Calculated properties

formula, case, theory, result
the transition state in the aqueous cleavage of the Y-O bond of Y(OH)2(H2O)-OSi(OH)3 (a cluster model of a silicate of Y) by water, "3 further explicit waters, in pure water, hydrolysis; at this point: Y-O breaks", ωB97M-V/SMD//B3LYP-D4, bond order (Wiberg) of the Y–O linkage to the departing fragment 0.11
third transition state in the aqueous cleavage of the Y-O bond of Y(OH)2(H2O)-OSi(OH)3 (a cluster model of a silicate of Y) by H3PO4, "3 further explicit waters, etchant at 1 mol/L, a path on which the metal first binds the new group; at this point: Y-O breaks", ωB97M-V/SMD//B3LYP-D4, bond order (Wiberg) of the Y–O linkage to the departing fragment 0.13; partial charge on the leaving oxygen from intrinsic atomic orbital analysis -1.06 e